Simulation summary

## A15 V3Si (Pm-3n), at 9 GPa
PBEsol results
density of states within about 0.2 eV of the Fermi level: 1.445 states/eV per atom